DFT results

Al3Ni3Fe2 (Amm2)
functional: PBEsol
remark: doubtful: the cell and its end members may not have kept one structure
energy of mixing from Fe5Al3 and Ni5Al3 in the Cmmm structure: 7.094 meV/atom